In4PAsSb2 [No. 25] was studied in HSE06, where its calculated smallest direct gap equals 0.356 eV.

3R-WS2 [No. 160] (+3% biaxial strain in the (0001) plane) was studied in HSE06+D3(BJ), where its calculated smallest direct gap equals 1.911 eV. Experiment gives unstrained WS2 (3R, R3m) a smallest direct gap of 2.06 eV (77 K, A exciton transition energy, exciton binding not added).